Simulation summary

HSE06 ΔSCF on r²SCAN geometries gives an O atom (of a hydroxyl; neighbours Ga at 1.96 Å (which has 5 O), Ga at 2.09 Å (5 O), In at 2.19 Å (6 O); H at 0.989 Å; 0.99 Å from the defect) at interstitial H (charge +1; as a hydroxyl; nearest metals Ga at 2.6 Å, Ga at 2.6 Å, In at 2.7 Å, Zn at 2.8 Å and Ga at 2.8 Å) in amorphous InGaZnO_x (In/Ga/Zn molar ratio 2/3/1) (remark: a learned potential made the glass; includes a lasting rearrangement of the glass; without the cell's charged background, about 0.2 eV higher per unit of positive charge) an O 1s chemical shift in binding energy, referenced to the average of all O sites in the defect-free film of 1.24 eV.
PBEsol (partly with r²SCAN force constants) + T-matrix and Boltzmann transport gives substitutional manganese on the indium site in bixbyite In$_2$O$_3$ [Ia$\bar{3}$, No. 206] (In(C2) site, +2 charge state, 2 unpaired electrons, without free-carrier scattering, defect density 1×10^20 cm^-3) (remark: the same calculation in r2SCAN missed its lab check on dopants that give free carriers; the defect's scattering is probably a little low; leaves out scattering by the defect's spin or reorientation) a κ$_L$ (300 K, defect IFC perturbation only) of 11.1 W/(m K).
LAK on r²SCAN geometries predicts that an H on metal at interstitial H (charge -1) in amorphous InZnO_x (In/Zn = 1/1) (remark: such values missed their lab check, which had only other elements; a learned potential made the glass; some sites may ionize in a larger cell; some sites aren't minima in HSE06; some sites include a lasting rearrangement of the glass; most sites probably have a lower form) has a site-averaged ²H NMR quadrupolar coupling magnitude C_Q (29 sites) of 0.057 MHz, a magnitude of the ²H NQCC C_Q, lowest of 29 sites of 0.031 MHz, a magnitude of the ²H NQCC C_Q, highest of 29 sites of 0.096 MHz, a variability (1 SD) in the magnitude of the ²H QCC (C_Q) across 29 sites of 0.016 MHz, a mean abs(C_Q) of ²H over 4 sites coordinated by 1 In of 0.051 MHz and a mean abs(C_Q) of ²H over 5 sites coordinated by 2 In of 0.054 MHz.
r²SCAN ΔSCF on r²SCAN+rVV10 geometries predicts that a Hf atom (in C13H17HfO; bonded to O and 10 C, and to O of the surface) of reacted Hf(MeCp)2Me(OMe) (split into C13H17HfO (on O) and CH3 (on Ru)) on O(2×2)/Ru(0001) surface with hcp-site O at 1/4 ML coverage (at a coverage of 0.57/nm²) (remark: not checked against measurements; other products may be lower; less sure for a transition metal in a compound) has a core-level Hf 4f7/2 binding-energy shift (relative to Hf bonded to O and 11 C in gaseous Hf(MeCp)2Me(OMe), after adding the adsorbate-free surface's work function) of 0.49 eV, an initial-state part of the Hf 4f7/2 shift (relative to Hf bonded to O and 11 C in gaseous Hf(MeCp)2Me(OMe), after adding the adsorbate-free surface's work function) of 2.15 eV and a final-state (screening) part of the Hf 4f7/2 shift (relative to Hf bonded to O and 11 C in gaseous Hf(MeCp)2Me(OMe), after adding the adsorbate-free surface's work function) of -1.66 eV.
r²SCAN on HSE06 geometries predicts that substitutional chromium on the gallium site in cubic GaP (charge -2, spin 5/2, about Td symmetry, nucleus: P with 4 Ga at 2.35 to 2.37 Å, 5.97 Å from the atom with the most spin, mean of 12 alike) (remark: the isotropic part lacks core polarization) has an A$_{iso}$(³¹P) of 13.2 MHz and a ³¹P anisotropic hyperfine coupling constant b (A∥ = a + 2b) of 0.77 MHz.
r²SCAN on HSE06 geometries predicts that the lanthanum–aluminum complex (La$_{Zr}$–Al$_{Zr}$) in ordered Hf$_{0.5}$Zr$_{0.5}$O$_2$ [Pc, No. 7] (polar orthorhombic phase, Hf and Zr in alternate (001) planes, charge -1, spin 1/2, about C1 symmetry, nucleus: O with 1 O at 2.09 Å, 2 Hf at 2.14 to 2.21 Å and 1 Zr at 2.15 Å, with the most spin) (remark: this charge is never the stable one; in a test radical the isotropic part was over 25% off the all-electron value) has an a$_{iso}$(¹⁷O) of -105 MHz and a ¹⁷O anisotropic hfi parameter (A∥ − a)/2 of -78.0 MHz.
PBEsol gives the band of the bend of SiH bonded to Ge and two Si (2 modes per cell) at the reacting site after the step Si2H6(g) → Si2H5* + H* (at the two atoms of one dimer (bare Si and bare Ge)) on clean 2×1-reconstructed Si(001) surface (cell area 2.4 nm²) (remark: not checked against measurements; the product may have lower forms) a per-cell infrared absorption intensity for light polarized normal to the surface of 0.2 km/mol.
r2SCAN gives an O atom (bonded to 3 Ga; 2.04 Å from the defect) at interstitial H (charge -1; as a hydroxyl; nearest metals Ga at 2.3 Å, Ga at 2.8 Å, Ga at 2.8 Å, Ga at 2.8 Å and Ga at 3.2 Å) in amorphous InGaO_x (In/Ga = 1/5) (remark: such values missed their lab check; a learned potential made the glass; the structure isn't a minimum in HSE06; metals trap two of the electrons, and in HSE06 such forms are almost never as stable as charge +1; the sign means little, as η is near 1) an oxygen-17 quadrupolar coupling C_Q of 3.72 MHz and an EFG tensor asymmetry of 0.98.
r2SCAN gives an O atom (bonded to 2 In and 2 Zn at 1.95 to 2.20 Å) in amorphous In-Zn oxide (In:Zn = 2:1) (defect-free, quenched sample 5) (remark: such values missed their lab check; a learned potential made the glass) an oxygen-17 quadrupolar coupling C_Q of -2.02 MHz and an EFG tensor asymmetry of 0.82.
r²SCAN+rVV10 on rescaled rev-vdW-DF2 geometries predicts that outward diffusion of H at the Al-terminated θ-CuAl2(001) surface (1.4 H atoms/nm², from its most stable site up to 2.15 Å deep to that on the surface) (remark: not checked against measurements) has an overall energy barrier without zero-point correction of 0.43 eV.
PBEsol (partly with r²SCAN force constants) + T-matrix and Boltzmann transport predicts that tellurium at a substitutional site in diamond-cubic Ge [Fd$\bar{3}$m, No. 227] (charge state +1, 1 unpaired electron, free-carrier scattering neglected, defect concentration 1 × 10²⁰ cm⁻³) (remark: the same calculation in r2SCAN missed its lab check on dopants that give free carriers; leaves out scattering by the defect's spin or reorientation; from a small supercell, whose images affect the defect strongly; the host's gap nearly or wholly closes in this functional) has a κ$_L$ reduction at room temperature of 30 % and an increase in thermal resistivity at room temperature of 8.7 m K/kW.
r²SCAN ΔSCF on r²SCAN+rVV10 geometries gives a C atom (bonded to H and 2 C) of intact adsorbed Ir(acac)3 on bare Ir(111) surface (at a coverage of 0.63/nm²) (remark: its lab check passed, but had no case like this; a charge-transfer final state, so the main line may lie higher) a C 1s core-level binding energy (CLBE, Fermi-level reference, aligned to one measured peak) of 284.34 eV.
PBEsol on HSE06 geometries gives the oxygen–sulfur complex (O$_{i}$–S$_{O}$) in quartz (O$_2$Si) [P3$_2$21, No. 154] (charge -1, spin 1/2, about C1 symmetry, nucleus: O with 2 Si at 1.60 to 1.64 Å, 3.03 Å from the atom with the most spin) (remark: this charge is never the stable one) an a$_{iso}$(¹⁷O) of -2.43 MHz, a ¹⁷O anisotropic hfi parameter (A∥ − a)/2 of -1.57 MHz, a ¹⁷O nuclear quadrupole coupling e²Qq/h of -5.48 MHz and a N↑ − N↓ in the atom's Voronoi cell of 0.011 electrons.
TASK on r²SCAN geometries gives the P-4m2 phase of GaAlAs$_2$ with selenium substituted for 3.12% of its arsenic atoms (6.8×10²⁰ dopants per cm³) (atomically ordered alloy, neutral dopants on a regular lattice, r2SCAN cell of the dopant-free crystal, SOC off) (remark: the same calculation in HSE06 missed its lab check) a calculated shift in bandgap energy from the undoped to the doped crystal (host-like band edges) of -0.012 eV.
r2SCAN gives an O atom (bonded to 3 In and 1 Ga; 3.13 Å from the defect) at an O vacancy (charge 0; the missing O was bonded to 2 In and 1 Ga; nearest metals In at 1.6 Å, Ga at 1.7 Å, In at 2.6 Å, In at 3.3 Å and In at 3.6 Å) in amorphous InGaO_x (In/Ga = 2/1) (remark: such values missed their lab check; a learned potential made the glass) an oxygen-17 quadrupolar coupling C_Q of 2.34 MHz and an EFG tensor asymmetry of 0.65.
binary-encounter-Bethe (BEB) theory on Hartree-Fock orbitals with an ωB97M-V threshold gives gaseous WHEt5 (name: pentaethylhydridotungsten) (remark: not checked against measurements) a total EI cross section (10 eV) of 0.317 Å², a total EI cross section (12 eV) of 1.38 Å², a total EI cross section (15 eV) of 4.45 Å², a total EI cross section (20 eV) of 12.1 Å², a total EI cross section (30 eV) of 23.2 Å² and a total EI cross section (50 eV) of 32.1 Å².
TASK gives a Ga vacancy near the interface of Si3N4 on the polar faces of Al0.25Ga0.75N (0.7 Å into the Al0.25Ga0.75N from interface 1, the metal face, (0001), of Al0.25Ga0.75N against Si3N4, at a site bonded to 4 N) (remark: one site in one model; a metastable level in HSE06; includes a wider rearrangement of the stack; the same calculation in HSE06 missed its lab check) a trap energy E$_T$ − E$_V$ for the +2/+1 transition, with respect to the Al$_{0.25}$Ga$_{0.75}$N valence band of 0.13 eV and a trap energy E$_T$ − E$_V$ for the +1/0 transition, with respect to the Al$_{0.25}$Ga$_{0.75}$N valence band of 1.52 eV.
CCSD(T) with measured sublimation enthalpies and rev-vdW-DF2's formation energy of the solid gives the reaction ScCp3(g) + 3/2 [AlCl3]2(g) + 6 H2(g) → Al3Sc(s) + 3 CpH(g) + 9 HCl(g) a 298 K reaction enthalpy of 13.13 eV.
transition-state theory on rev-vdW-DF2 with r²SCAN+rVV10's prefactor gives a single F adatom on bare TaC(100) (remark: the same calculation in r2SCAN+rVV10 missed its lab check on barriers) a hop frequency per pathway in the easiest direction at 25 °C of 1e-06 s⁻¹, a hop frequency per pathway in the easiest direction at 100 °C of 0.0058 s⁻¹, a hop frequency per pathway in the easiest direction at 250 °C of 110 s⁻¹ and a hop frequency per pathway in the easiest direction at 400 °C of 26000 s⁻¹.
r²SCAN+rVV10//rev-vdW-DF2 gives Rh(CH$_2$CHCH$_2$)$_3$* → Rh(CH$_2$CHCH$_2$)$_2$(CH$_2$CHCH)* + H* on Rh(111) with 5.1 × 10¹⁴ H atoms/cm² present beforehand (surface cell area 1.57 nm²) (remark: the same calculation in rev-vdW-DF2 missed its lab check on clean surfaces' barriers; the barrier may be far too high, as the path may not begin at the reactant's lowest pose; the barrier may be too low, as DFT didn't follow the whole path; any barrier to entering the layer is left out; the slab's lower magnetic state isn't used) an apparent activation barrier, referenced to the gas-phase reactant of -0.98 eV.
HSE06 at r²SCAN's lattice gives the silicon–lithium complex (Si$_{Al}$–Li$_{Al}$) in wurtzite AlN (charge 0, C1 symmetry, local vibrational mode: the 2nd highest of 2, mainly a stretch of N-Li, in a phonon gap) (remark: its lab check passed, but had no case like this) a harmonic frequency ω of 608 cm^-1.
PBEsol ΔSCF on r²SCAN geometries gives the hafnium–carbon complex (Hf$_{Al}$–C$_{O}$) in α-Al$_2$O$_3$ (charge +1, atom: O with 3 Al at 1.81 to 2.12 Å and 1 Hf at 1.97 Å, 2.0 Å from the defect) (remark: such values missed their lab check) an O 1s core-level binding energy shift from the defect-free crystal of 0.27 eV.
r2SCAN predicts that an In atom (with a share of the trapped electrons; neighbours O at 2.12, 2.12 and 2.14 Å; nearest metal Ga at 2.69 Å; 2.64 Å from the defect) at interstitial H (charge -1; as a hydroxyl; nearest metals In at 2.6 Å, In at 2.6 Å, In at 2.8 Å, In at 2.9 Å and Zn at 2.9 Å) in amorphous InGaZnO_x (In/Ga/Zn molar ratio 10/1/1) (remark: a learned potential made the glass; metals trap two of the electrons, and in HSE06 such forms are almost never as stable as charge +1; includes a lasting rearrangement of the glass) has an excess s-electron population in the atomic sphere over that of the same atom in the absence of the defect of 0.14.
PBEsol on HSE06 geometries gives the tungsten–lanthanum complex (W$_{Hf}$–La$_{Hf}$) in monoclinic HfO$_2$ [P2$_1$/c, No. 14] (charge -1, spin 1, about C1 symmetry, nucleus: Hf with 7 O at 2.04 to 2.24 Å, 3.38 Å from the atom with the most spin) (remark: hardly checked against measurements for such a metal; the isotropic part lacks core polarization) a Hf-177 isotropic HFCC of 10.2 MHz and a ¹⁷⁷Hf anisotropic hyperfine parameter b (A∥ = a + 2b) of 0.30 MHz.